Measurements on SnO2 (P42/mnm) find a band gap of 3.5 eV (n-type electrode). Calculations on rutile SnO2 (space group P42/mnm) (+3.6% uniaxial strain along [001], other dimensions held) with hybrid DFT (HSE06) yield a theoretical smallest direct gap of 2.262 eV.

Calculations on monoclinic Bi3O2S4Sb (space group Cm) with HISS+SOC yield a theoretical smallest direct gap of 1.641 eV.

With hybrid DFT (HSE06), we obtain for Ba4MgSe5 (space group R-3m) a theoretical smallest direct gap of 2.975 eV.

Calculations on kesterite-type Cu2S4SnZn (+2.4% biaxial strain in (001), no Poisson relaxation) with hybrid DFT (HSE06) yield a theoretical smallest direct gap of 1.159 eV.

With DD-r²SCANH, we obtain for tetragonal Ag3Cl4Cu (space group I-42m) (+1.2% (100) biaxial strain) a theoretical smallest direct gap of 3.103 eV.

Calculations on AuLiIn2O4 (space group P-6m2) (at 4 GPa) with hybrid DFT (HSE06) yield a theoretical smallest direct gap of 2.502 eV.

With DD-PBE0+SOC, we obtain for trigonal AlF6LiRb2 (space group P-3m1) (-3% biaxial strain in (11-20), no Poisson relaxation) a theoretical smallest direct gap of 13.38 eV.

With LC-ωPBE+SOC, we obtain for orthorhombic Cs4Mg2SiSn (space group Amm2) a theoretical smallest direct gap of 4.458 eV, a shear modulus (Hill average) of 5.66 GPa, a Young's modulus (Hill average) of 14.89 GPa, a Poisson's ratio (Hill average) of 0.316, a longitudinal speed of sound in a polycrystal of 2.479 km/s and a transverse speed of sound in a polycrystal of 1.285 km/s.